{"compound": "GeSb4S7", "space_group": "C2/m", "method": "vdW-DF-cx", "formation energy [eV/atom]": -0.3}